Calculated properties

One H2O molecule in GeS2 in the amorphous state (most stable location in one simulation box, center-to-nearest-atom distance in undisturbed glass: 1.95 Å, shortest contact: O···Ge 1.94 Å) was studied in rev-vdW-DF2 on r²SCAN+rVV10 geometries (remark: not checked against measurements; a learned potential made the glass; bonds of the glass change), where its solution energy (from the free gas, negative if bound) equals -0.69 eV.
In on Si's site with added H near the interface of SiO2 on Si0.75Ge0.25(001) strained to Si (z = 3.5 Å into Si0.75Ge0.25, with z = 0 at interface 1) was studied in r²SCAN (remark: one site in one model; not checked against measurements), where its binding energy (positive if bound) relative to a free H atom (Fermi level at the VBM of Si0.75Ge0.25) equals 2.11 eV, its binding energy (positive if bound) relative to a free H atom (Fermi level at mid-gap of Si0.75Ge0.25) equals 1.82 eV and its binding energy (positive if bound) relative to a free H atom (Fermi level at the CBM of Si0.75Ge0.25) equals 1.54 eV.
A Zn atom (neighbours O at 1.93, 1.94 and 2.02 Å; H at 1.69 Å; nearest metal Zn at 2.70 Å; 1.69 Å from the defect) at an O vacancy holding one H (charge +1; as H on metal; the missing O was bonded to 1 In and 3 Zn; nearest metals Zn at 2.0 Å, Zn at 2.2 Å, In at 2.6 Å, Zn at 2.7 Å and Zn at 3.2 Å) in amorphous In-Zn-O with In:Zn = 1:5 was studied in HSE06 ΔSCF on r²SCAN geometries (remark: not checked against measurements; a learned potential made the glass; without the cell's charged background, about 0.2 eV higher per unit of positive charge), where its core-level Zn 2p binding-energy shift (relative to its element's mean in the defect-free film) equals 0.08 eV.
Within rev-vdW-DF2, an adlayer of Cp on Al/Cu-terminated θ-CuAl2(101) (1.41 nm² of surface per periodic cell) is found to have a work function (2.8 per nm²) of 4.03 eV, a mean Bader charge per adsorbate (2.8 per nm²) of -0.66 e, a work function (3.6 per nm²) of 4.09 eV, a mean Bader charge per adsorbate (3.6 per nm²) of -0.65 e, a work function (4.3 per nm²) of 4.34 eV and a mean Bader charge per adsorbate (4.3 per nm²) of -0.68 e.
one germanium atom incorporated on the titanium sublattice of TiSi at 5.1 Å below the Si/Ti-terminated (210) face (b < c < a setting) was studied in rev-vdW-DF2 (remark: this method missed its lab check on pure metals), where its substitution energy (Ge taken from solid Ge, Ti returned to solid Ti) equals 4.07 eV.
Within PBEsol on HSE06 geometries, interstitial C in β-Ga2O3 in C2/m (charge +1, spin 1/2, about C1 symmetry, nucleus: Ga with 3 O at 1.82 to 1.86 Å and 1 C at 1.89 Å, 1.89 Å from the atom with the most spin) (remark: this charge is never the stable one) is found to have a net spin on the atom (in its Voronoi cell) of 0.025 electrons.
Within HSE06, Tc on the Zn site in wurtzite zinc oxide in P6_3mc (ground-state structure at each charge state q) (remark: the spin is unsure; not checked against measurements) is found to have a transition level above the valence band top at a hydrostatic volume change of -1.5% (+2/+1) of 1.953 eV, a transition level above the valence band top at a hydrostatic volume change of +1.5% (+2/+1) of 1.964 eV, a transition level above the valence band top at -2% biaxial strain in the (001) plane (+2/+1) of 2.016 eV, a transition level above the valence band top at +2% biaxial strain in the (001) plane (+2/+1) of 1.918 eV, a transition level above the valence band top at -1% strain under uniaxial stress along [100] in the most favourable orientation (+2/+1) of 1.939 eV and a transition level above the valence band top at +1% strain under uniaxial stress along [100] in the most favourable orientation (+2/+1) of 1.913 eV.
Within RPBE//rev-vdW-DF2, splitting of (CH3)2NNH2* into N(CH3)2* and NH2* on the (111) face of rhodium with preadsorbed chlorine at 6.0 × 10¹⁴ cm⁻² (1.01 nm² of surface per periodic cell) (remark: the layer rearranges into a higher form than its reference, and a lower one may exist; any barrier to entering the layer is left out) is found to have an energy of the transition state relative to the gas-phase reactant of 0.79 eV.